Within vdW-DF-cx, RbBrCl$_{2}$ (space group R$\bar{3}$m, No. 166) is found to have a hole eff. mass (directional harmonic avg.) of 1.849 m₀, a Hill shear modulus of 7.52 GPa, a VRH Young's modulus of 18.99 GPa, a C$_{11}$ of 24.37 GPa and a C$_{12}$ of 9.72 GPa.
BaY2O4 (space group Cmcm) was studied in DFT-r2SCAN (remark: doubtful), where its hole eff. mass (directional harmonic avg.) equals 2.553 m₀.
Pt2CuGa (space group Pmmm) was studied in r2SCAN+SOC, where its calculated bandgap energy equals 0.00 eV.
CdMg$_{4}$S$_{2}$Se$_{3}$ (space group R3m, No. 160) was studied in r2SCAN+rVV10, where its ΔH$_{f}$ equals -1.38 eV/atom.